According to PBEsol on r2SCAN+rVV10 geometries, a free-standing (001) film of 6 cation layers cut from polar orthorhombic (Pca21) Hf0.5Zr0.5O2 (polar axis c, Hf and Zr in alternate planes, with 2 H2O taken up on each face per 26 Å² cell, faces named by its polarization as cut) (remark: not checked against measurements; the film left that phase as it relaxed, and what it became depends on the search) has a surface excess energy per unit area relative to the parent crystal and gaseous H₂O at 0 K, averaged over both sides of -0.246 J/m2 and a formation energy relative to monoclinic P21/c bulk and gas-phase H₂O at 0 K of -11.9 meV per cation.